tetragonal europium(II) molybdate (EuMoO$_4$) (space group I4$_1$/a), (001) facet, 5.8 Å film; r2SCAN; maximum local spin moment 6.700 μB